Calculated properties

AlBr3 adsorbed on silanol-terminated α-cristobalite SiO2(101), 4.9 single (non-geminal) silanols per nm² (coverage 0.61 per nm², intact) was studied in RPBE-D3//r²SCAN+rVV10 (remark: the same calculation in r2SCAN+rVV10 missed its lab check; counts from the monomer, though the vapour can be largely dimers), where its adsorption energy (negative if bound) equals -1.36 eV.
Within CCSD(T)//PBE0-D3(BJ), the gas-phase reaction GaH2(NEt2) → GaH + HNEt2 (remark: not checked against measurements) is found to have a reaction enthalpy at 298 K of 111.7 kJ/mol.
interstitial F at the metastable form of the coincidence interface of tetragonal MoSi2(110) with O-terminated α-quartz SiO2(0001) (one solute atom per 1.59 nm², matched at 9:7 surface cells, rotated by 19°, SiO2 strained by 4.4% and 4%) was studied in RPBE (remark: not checked against measurements; an idealized interface, with no sites tried inside the SiO2; the partner has distorted; the clean interface may be only metastable), where its segregation energy from an interstitial site in bulk MoSi2 (negative if bound) (most stable site) equals -6.68 eV.
gaseous InCp⁺ (doublet, cation of: (cyclopentadienyl)indium) was studied in ωB97X-D3(BJ), where its shortest In-C distance (center to ligand) equals 2.946 Å and its longest In-C distance (center to ligand) equals 2.971 Å.
Within r²SCAN+rVV10, the band of the Al-O stretch of OH bonded to Al (the highest in wavenumber of 3 such; one mode per cell) on amorphous Al2O3 surface with 7.2 OH groups per nm² (1.1 nm² cell) (remark: one small patch, and a learned potential made the glass) is found to have a mean length of the stretching bonds of 1.717 Å, a Cartesian force constant between the bond's two atoms (along the bond) of 21.4 eV/Å² and a share of the named motion in the band of 74 %.
1/2[1-10](111) slip in lead sulfide PbS [Fm-3m, No. 225] was studied in LDA on r²SCAN geometries (remark: not checked against measurements; the crystal is soft or unstable, so it depends on the cell's height), where its unstable stacking fault energy (also relaxed sideways) equals 393 mJ/m².
Within HSE, interstitial Ar in β-Ga2O3 [C2/m] is found to have a distance from the Ar atom to its nearest neighbour, O (charge 0) of 2.29 Å.
Within r²SCAN, the vacancy–O complex (VSi–OC) in 4H-SiC [P6_3mc, No. 186] (on the hexagonal site of C and the quasi-cubic site of Si, net spin 1 μB at charge +1 and 2 μB at charge 0) (remark: may be a broken-symmetry spin state) is found to have a mass-weighted displacement ΔQ between the charge states (+1/0) of 0.63 amu^½ Å and a largest displacement of an atom between the charge states (+1/0) of 0.06 Å.
the tin phosphide SnP [I4mm, No. 107] (averaged over orientations, single crystal with fully diffuse surfaces) was studied in PBEsol + a Boltzmann size-effect model (remark: not checked against measurements; its bulk resistivity comes from a calculation that missed its lab check), where its square-wire resistivity at 295 K (5 nm wide) equals 58.3 μΩ cm, its square-wire resistivity at 295 K (10 nm wide) equals 35.5 μΩ cm, its square-wire resistivity at 295 K (20 nm wide) equals 23.9 μΩ cm and its square-wire resistivity at 295 K (50 nm wide) equals 17.0 μΩ cm.
The removal of one surface atom as Cu(g) on Cu(110) surface carrying 1.4 adsorbed sulfur atoms per nm², with no termination before adsorption (0.72 nm² cell) was studied in rev-vdW-DF2//r²SCAN+rVV10 (remark: not checked against measurements; an upper bound), where its removal energy (at the easiest site found, with any ligands taken from the surface) equals 3.90 eV.
Within r²SCAN+rVV10, wurtzite AlN with Sc on 41.7% of the cation sites ((0001) film at +3% biaxial strain, one quasi-random Al28Sc20N48 cell) (remark: not checked against measurements) is found to have a longitudinal sound speed along c at open circuit of 7.96 km/s.
the polar Pca2₁ phase of ZrO2 with 3.12 cat.% Mg and compensating vacancies on 1.56% of O sites ((111) film at +3% biaxial strain, one quasi-random Zr31MgO63 cell) was studied in GGA-PBEsol (remark: not checked against measurements; the polar phase is strongly distorted), where its lattice constant a equals 5.280 Å, its lattice constant b equals 5.123 Å and its lattice constant c equals 5.116 Å.
Within LAK, antiperovskite Y3AlC (r2SCAN structure) (remark: its Fermi surface is small, so slight doping could change this greatly) is found to have a ballistic conductance per area (across the (001) plane) of 0.0395 ×10¹⁵ S/m², a ballistic conductance per area (across the (110) plane) of 0.0360 ×10¹⁵ S/m² and a ballistic conductance per area (across the (111) plane) of 0.0365 ×10¹⁵ S/m².
Within rev-vdW-DF2, an adlayer of OH on the Si-terminated (111) surface of C54 TiSi2 (1.36 nm² cell) (remark: the surface itself rearranges; at best metastable in rev-vdW-DF2; lies above a mixture of thinner and denser layers in rev-vdW-DF2; may be far too high, as forms that rebuild the surface were set aside) is found to have a work function (16.1 per nm²) of 3.52 eV and a mean Bader charge per adsorbate (16.1 per nm²) of -0.81 e.
Within LAK on r²SCAN geometries, an H atom (neighbours In at 1.92 Å (which has 5 O), In at 1.98 Å (5 O); nearest O at 2.46 and 2.51 Å) at interstitial H (charge -1; as H on metal; nearest metals In at 1.9 Å, In at 2.0 Å, Ga at 2.8 Å, Ga at 3.0 Å and In at 3.1 Å) in amorphous In-Ga-Zn oxide (In:Ga:Zn = 10:1:1) (remark: such values missed their lab check, which had only other elements; a learned potential made the glass; usually not the lowest form at this charge) is found to have a quadrupole coupling C_Q of ²H of 0.033 MHz and a field-gradient asymmetry η of 0.88.
Within r²SCAN+rVV10, wurtzite Al0.67Sc0.33N alloyed with Ga at 16.7% of the cation sites ((0001) film at +1% biaxial strain, one quasi-random Al24Sc16Ga8N48 cell) is found to have a volume per cation site of 23.54 Å³, a c/a ratio of 1.510, a mean internal parameter u of 0.3982 and a mean in-plane stress (positive if tensile) of 2.8 GPa.
the gas-phase reaction [GeF2]2 → 2 GeF2 was studied in ωB97M-V//PBE0-D3(BJ) (remark: not checked against measurements), where its dissociation enthalpy at 298 K equals 94.6 kJ/mol, its Gibbs energy of reaction at 298 K and 1 bar equals 45 kJ/mol, its Gibbs energy of reaction at 500 K and 1 bar equals 11 kJ/mol and its Gibbs energy of reaction at 700 K and 1 bar equals -22 kJ/mol.
Within rev-vdW-DF2, the reaction SiFN(CH3)2* → SiN(CH3)2* + F* on Si-terminated IrSi(011) (axes b < a < c) is found to have a Si-F distance in the transition state (breaking bond) of 1.97 Å, a magnitude of the transition state's imaginary frequency (rigid slab) of 33 cm-1, a net Bader charge on the adsorbate in the transition state of 0.42 e and a zero-point correction to the forward barrier of -0.05 eV.
A random atom in amorphous InGaZnO4 (defect-free) was studied in r²SCAN ΔSCF (remark: not checked against measurements; a learned potential made the glass), where its core-level In 3d binding-energy shift (relative to its element's mean in the defect-free film, mean over 16 sites) equals -0.02 eV, its core-level In 3d binding-energy shift (relative to its element's mean in the defect-free film, lowest of 16 sites) equals -0.37 eV, its core-level In 3d binding-energy shift (relative to its element's mean in the defect-free film, highest of 16 sites) equals 0.58 eV, its scatter (1σ) of the core-level In 3d binding-energy shift (over 16 sites) equals 0.29 eV, its core-level In 3d binding-energy shift (relative to its element's mean in the defect-free film, mean over the 10 sites where it's bonded to 5 O) equals -0.06 eV and its core-level In 3d binding-energy shift (relative to its element's mean in the defect-free film, mean over the 6 sites where it's bonded to 6 O) equals 0.03 eV.
Within HSE06-D3(BJ)//r²SCAN+rVV10 with a ωB97M-V cluster correction, the reaction AsH3(g) + Cl* → AsH2* + HCl(g) (exchange with a surface group; the two bonds swap partners) at a surface Si atom on Cl-covered Si(001)-2×1 (2.36 nm² cell) (remark: not checked against measurements; includes a rearrangement after desorption) is found to have a desorption energy of the gaseous product of -0.17 eV.
Within r²SCAN+rVV10, a freestanding rutile-type TiO2 (P42/mnm) nanosheet with (110) faces and a thickness of 4 cation layers (2×1 cell, with 1 × (O replaced by 2 F) on each face per 38 Å² cell) (remark: the same calculation in HSE06 missed its lab check; the k-mesh can miss a band edge) is found to have an ionisation energy (from the bulk band edge, mean of both faces) of 8.08 eV.
Within ωB97M-V//r²SCAN+rVV10, In(NMe2)3 adsorbed on hydroxylated wurtzite ZnO(10-10), with 3.0 terminal OH, 3.0 bridging OH and 3.0 H2O per nm² (coverage 0.75 per nm², reacted: InC6H20N3O (with H2O from the surface, on O and Zn)) (remark: not checked against measurements; counts from the monomer, though the vapour can be largely dimers; other products may be lower) is found to have a reactive adsorption energy from the gas (negative if exothermic) of -2.66 eV.
the gas-phase reaction Al(CH3CH(CH2)CH3)2I → AlH(CH3CH(CH2)CH3)I + CH3C(CH2)CH3 was studied in transition-state theory on PBE0-D3(BJ) with Lindemann falloff (remark: the same calculation in ωB97M-V missed its lab check on main-group rates; the saddle lies below the separated products), where its log10 of the rate constant in s⁻¹ (300 °C, in 100 Pa of N2) equals 3.4.
the reaction CH* → C* + H* on Ni-terminated δ-Ni2Si(100) (axes b < a < c) was studied in optB88-vdW//rev-vdW-DF2 (remark: not checked against measurements), where its reaction energy (each species adsorbed separately) equals 0.80 eV.
Within LAK with a full core hole on r²SCAN geometries, an O atom (neighbours Ga at 1.99 Å (which has 5 O), In at 2.16 Å (5 O), Ga at 2.20 Å (5 O), In at 2.38 Å (6 O)) in amorphous In-Ga-Zn-O (In:Ga:Zn = 3:1:1) (defect-free, quenched sample 2, 1 eV broadening, energy scale calibrated to ZnO's measured peak) (remark: not checked against measurements; a learned potential made the glass) is found to have a peak cross-section of the O K-edge absorption (1st of 3 peaks) of 0.89 Mb, a peak cross-section of the O K-edge absorption (2nd of 3 peaks) of 0.83 Mb and a peak cross-section of the O K-edge absorption (3rd of 3 peaks) of 0.32 Mb.
Within r²SCAN, Mn incorporated on the Si sublattice (MnSi) in β-Si3N4 (net spin 3 μB at charge 0 and 4 μB at charge -1) (remark: such barriers missed their lab check, and real ones can be far lower) is found to have a Marcus capture barrier (hole capture at charge -1) of 0.14 eV.
the gas-phase dissociative electron attachment e⁻ + ZnMe(NEt2) → ZnMe + NEt2⁻ was studied in B2GP-PLYP-D3(BJ)//ωB97X-D3(BJ) (remark: not checked against measurements), where its thermochemical threshold energy at 0 K equals 2.42 eV.
A C atom (in C8H10O2Ru; bonded to O and Ru, and to 3 Mo of the surface) of reacted tricarbonyl(2,3-dimethylbutadiene)ruthenium (split into C8H10O2Ru (on Mo and O) and CO (on Mo)) on O(2×1)/Mo(110) with threefold-hollow adsorption at θ_O = 0.5 (coverage 0.89 per nm²) was studied in RPBE ΔSCF on r²SCAN+rVV10 geometries (remark: not checked against measurements; other products may be lower), where its core-level C 1s binding-energy shift (relative to C bonded to O and Ru in gaseous Ru(dmbd)(CO)3, after adding the adsorbate-free surface's work function) equals -2.81 eV.
An O atom (bonded to 2 Ga and 1 Zn; 2.77 Å from the defect) at an O vacancy (charge +2; the missing O was bonded to 1 Ga and 3 Zn; nearest metals Zn at 2.2 Å, Zn at 2.4 Å, Ga at 2.4 Å, Zn at 2.6 Å and Ga at 3.1 Å) in amorphous In-Ga-Zn oxide (In:Ga:Zn = 1:1:4) was studied in r²SCAN (remark: such values missed their lab check; a learned potential made the glass), where its quadrupole coupling C_Q of ¹⁷O equals 4.98 MHz and its field-gradient asymmetry η equals 0.50.
one Ir atom on free-standing monolayer 1T-PtS2 with two S vacancies, one in each face and as close as they can be was studied in rev-vdW-DF2 on r²SCAN+rVV10 geometries (remark: not checked against measurements; the empty opening is metastable; a trap on the path costs more to leave; leaving the opening costs more), where its barrier to pass through the sheet from where it lands equals 1.42 eV.
Within CCSD(T)//ωB97X-D3(BJ), dissociative ionization of gas-phase HfCl3I by electron impact to give HfCl2I⁺ + Cl + 2e⁻ (remark: not checked against measurements) is found to have a thermochemical threshold energy at 0 K of 12.80 eV.
Within r²SCAN+rVV10, initially bare diamond(100), with symmetric dimers (2×1), after adsorbing 2.0 H per nm² (1.01 nm² cell) (remark: r2SCAN+rVV10's magnetism here may be an artefact) is found to have a mean Bader charge (added H bonded to 1 C) of 0.03 e and a mean H-C bond length (added H bonded to 1 C) of 1.090 Å.